Calculated properties

Sb4Se4Br3Cl in P3m1 / r²SCAN+D3(BJ) / energy of formation: -0.56 eV/atom